rutile magnesium fluoride(110), d_slab = 13.1 Å / DFT (r2SCAN) / electron affinity: 2.54 eV
L12 In3Sc / DFT-PBEsol / lattice constant a: 4.439 Å / density: 7.392 g/cm³ / mean distance to the nearest neighbour: 3.139 Å / shortest distance between two atoms: 3.139 Å [experiment: a = 4.477 Å (Cu3Au type)]
monoclinic Sn2WNbS8 (Cm, no. 8), nanosheet, 1 ML / PBE+D3(BJ) / mean distance to the nearest neighbour: 2.452 Å / height between the outermost atoms: 3.239 Å / lattice constant a: 6.204 Å / lattice constant b: 6.836 Å
cubic Co6VTiN2 (Fm-3m, no. 225) / WC / density of states within about 0.4 eV of the Fermi level: 1.039 states/eV per atom / spin polarisation near the Fermi level: 10.23 % / largest spin moment on one atom: 1.417 μB
tetragonal palladium tetrafluoride (I41md, no. 109) / DFT (r2SCAN) / computed smallest direct gap: 1.198 eV
Ir2PdCuB2 (Cc), neutral Cu-on-B antisite (next to 1 Cu, 4 Ir and 2 Pd), 24-atom cell / vdW-DF-cx / density of states within about 0.4 eV of the Fermi level: 0.410 states/eV per atom
rhombohedral GeSnSTe (R3m, no. 160) / DFT-PBE / computed band gap: 0.44 eV
cubic AlRu2Mo(110) (Fm-3m, no. 225), d_slab = 6.4 Å / DFT-PBEsol / density of states within about 0.2 eV of the Fermi level: 0.702 states/eV per atom
CoIrGeSi, thin film exposing the (100) face, roughly 14 angstroms thick, using the ordered phase's crystallographic axes, outermost germanium atoms replaced by tantalum / DFT-PBE / density of states within about 0.2 eV of the Fermi level: 0.458 states/eV per atom
trigonal ZnBeO2(11-20) (P3m1, no. 156), d_slab = 8.9 Å / rSCAN (remark: doubtful: it includes the strain energy of another functional's geometry) / surface energy: 0.70 J/m2
rhombohedral Zr3CN (R3c, no. 161), neutral Zr vacancy defect (v_Zr), 30-atom host supercell, chemical potentials taken from the elemental phases / DFT (r2SCAN) / formation energy: 4.30 eV
trigonal AlScN2 (P3m1, no. 156) / DFT-PBE (remark: doubtful: it includes the strain energy of another functional's geometry) / formation energy: -1.62 eV/atom
triclinic ZnCd2Se2Te (P1, no. 1) / Stillinger-Weber (force field) / volume: 27.9 Å³/atom
monoclinic PtIrSi2 (Cm, no. 8), neutral Ir vacancy defect (v_Ir) (site 3 of 3), 32-atom host supercell, chemical potentials taken from the elemental phases / DFT-PBEsol / formation energy: 2.63 eV
orthorhombic Zn2MgTe3 (Imm2, no. 44) / DFT (r2SCAN) / lattice constant a: 4.393 Å / lattice constant b: 13.22 Å / lattice constant c: 6.252 Å
trigonal germanium nitride (P31c, no. 159), neutral N vacancy defect (v_N) (site 3 of 4), supercell of 28 atoms / DFT-PBEsol (remark: doubtful: differences from other cells or methods may come from unequal k-meshes, smearings or other settings) / largest spin moment on one atom: 0.060 μB
monoclinic MoWSe2Te2 (Pm, no. 6), nanosheet, 1 ML / DFT (LDA) / ionization potential: 5.08 eV
trigonal MoTaN2 (P-3m1, no. 164), neutral C at an interstitial site (C_i), supercell of 36 atoms / DFT-PBEsol / density of states within about 0.4 eV of the Fermi level: 0.365 states/eV per atom
zinc blende cadmium oxide(110), d_slab = 10.8 Å / DFT (r2SCAN) / ionization potential: 5.84 eV
hexagonal MoNbN2(11-20) (P63/mmc, no. 194), d_slab = 4.3 Å / DFT-PBE / work function: 3.76 eV
monoclinic GeSi3O8 (P2/m, no. 10), substitutional Al impurity at the Ge site (Al_Ge), 1 in every 4 substituted / BLYP / computed widest gap near the Fermi level: 3.942 eV / computed gap between filled and empty levels: 0.000 eV
hexagonal In2SeS (P-6m2, no. 187), substitutional Sb impurity at the Se site (Sb_Se), 1 in every 8 substituted / DFT (LDA) (remark: doubtful) / net spin moment of the cell: 0.333 μB / largest spin moment on one atom: 0.151 μB
Ni2Cu5 (C2/m), (100) surface, 8.2 Å film / DFT (r2SCAN) / work function: 4.57 eV
cubic GaIn3Sb4 (P-43m, no. 215) / PET-OMat-S (machine-learned potential) / formation energy: -0.11 eV/atom
tetragonal Al2CoRu(110) (P4/mmm, no. 123), d_slab = 10.3 Å / PW91 (remark: doubtful: it includes the strain energy of another functional's geometry) / surface energy: 2.13 J/m2
zinc blende gallium nitride(110) (F-43m, no. 216), d_slab = 8.1 Å / Tersoff (force field) / surface energy: 2.06 J/m2
MnZnS2 (Cm), Al substituting for Zn, 1 in 8 / DFT (LDA) (remark: doubtful) / net spin moment of the cell: 0.084 μB / largest spin moment on one atom: 3.879 μB
indium antimonide(110), d_slab = 13.7 Å / DFT (r2SCAN) (remark: doubtful: it includes the strain energy of another functional's geometry) / surface energy: 0.44 J/m2
α-molybdenum ditelluride / PBE0@PBE / computed band gap: 1.71 eV [experiment: band gap = 1.0 eV (2H, indirect, bulk)]
monoclinic MoW3Se3Te5 (Pm, no. 6), substitutional P impurity at the Se site (P_Se) (site 1 of 3), 1 in every 6 substituted / PBE+D3(BJ) / density of states within about 0.4 eV of the Fermi level: 0.321 states/eV per atom
monoclinic Fe2SSe (P21/m, no. 11) / rVV10 (remark: doubtful) / formation energy: -0.38 eV/atom
alpha-cesium chloride(110), d_slab = 11.2 Å / DFT (r2SCAN) / ionization potential: 5.67 eV [experiment: CsCl (Pm-3m): ionisation energy = 7.71 eV (photoelectric threshold)]